Computed values

formula & space group & theory & result \\
\hline
Ti4Ta2Nb & P-1 & r²SCAN & magnitude of C_Q(Nb) 27.0 MHz; highest Nb NQR frequency 4.44 MHz \\
cubic LaMn4As12 & Im-3 & r²SCAN & magnitude of C_Q(Mn) 8.85 MHz; highest Mn NQR frequency 2.48 MHz; electric field gradient V_zz at As -13.9 ×10²¹ V/m²; As quadrupolar asymmetry parameter η_Q 0.61; magnitude of C_Q(As) 104 MHz; highest As NQR frequency 55.3 MHz \\
rhombohedral LaZnAsN & R3m & r²SCAN & magnitude of C_Q(Zn) 25.5 MHz; highest Zn NQR frequency 7.65 MHz; electric field gradient V_zz at As -21.5 ×10²¹ V/m²; As quadrupolar asymmetry parameter η_Q 0.00; magnitude of C_Q(As) 162 MHz; highest As NQR frequency 80.8 MHz \\
hexagonal La3MgAlTe7 & P6_3 & r²SCAN+rVV10 & magnitude of C_Q(Mg) 0.295 MHz; highest Mg NQR frequency 0.089 MHz; electric field gradient V_zz at Al 0.33 ×10²¹ V/m²; Al quadrupolar asymmetry parameter η_Q 0.00; magnitude of C_Q(Al) 1.18 MHz; highest Al NQR frequency 0.354 MHz \\